Calculated properties

a free-standing (111) film of 5 cation layers cut from polar orthorhombic (Pca21) Hf0.5Zr0.5O2, polar axis c, Hf and Zr in alternate planes, with 1 × (O²⁻ added on the positive face and O²⁻ taken off on the negative face) per 45 Å² cell by r2SCAN+rVV10 (remark: not checked against measurements) -> energy of the parent bulk crystal relative to the bulk monoclinic (P21/c) phase 38.7 meV per cation
freestanding (011)-oriented ZrO2 thin film 8 cation layers thick, cut from the ferroelectric orthorhombic Pca2_1 phase, polar axis c, with 1 NH3 taken up on each face per 38 Å² cell by r2SCAN+rVV10 (remark: not checked against measurements) -> energy of the parent bulk crystal relative to the bulk monoclinic (P21/c) phase 34.8 meV per cation
freestanding (101)-oriented HfO2 thin film 8 cation layers thick, cut from the ferroelectric orthorhombic Pca2_1 phase, polar axis c, with 3 × (O added as a peroxide) on each face per 36 Å² cell by r2SCAN on r2SCAN+rVV10 geometries (remark: not checked against measurements) -> energy of the parent bulk crystal relative to the bulk monoclinic (P21/c) phase 61.7 meV per cation